With HISS+SOC, we obtain for HfTiSSe3 [Pm] a theoretical lowest direct bandgap of 0.887 eV. With rev-vdW-DF2, we obtain for a neutral Cu-on-Al antisite (next to 10 Al and 2 Cu) in CuAl7 [Fm-3m] (64-atom cell, Al-rich) (remark: doubtful: it includes the strain energy of another functional's geometry) a formation energy E_f of -0.12 eV.